First-principles data

Cu-MOF-74 (C8H2Cu2O6) by r2SCAN+rVV10 => H NQCC (absolute value) 0.201 MHz, highest-frequency H NQR line 0.153 MHz
intermetallic LaAgAu2 [No. 225] by r²SCAN => Fermi-level DOS including spin-orbit effects 0.36 per eV per atom
barium vanadium sulfide (BaV10S16) [No. 2] by r²SCAN => density of electronic states at ε_F 0.18 per eV per atom
intermetallic Hf2Nb2Al3 [No. 191] by r²SCAN => Re ε_r at 633 nm wavelength -3.1, Im(ε) at 633 nm 30
intermetallic Y2IrSn [No. 11] by r²SCAN => cell volume per atom 25 Å^3/atom
MoFe2B4 [Immm] by r²SCAN => Re ε_r at 633 nm wavelength 6.7, Im(ε) at 633 nm 25
cesium molybdenum fluoride (CsMoF4) [No. 14] by r2SCAN+U shifted to the HSE06 gap => refractive index extrapolated to infinite wavelength 1.60, electronic part of the relative permittivity (ε_el) 2.56, real refractive index (589 nm) 1.62, long-wavelength refractive-index anisotropy 0.019, Δn at 589 nm 0.018, Abbe no. 51
Zn8In [I4/mmm] by r²SCAN => density of electronic states at ε_F 0.28 per eV per atom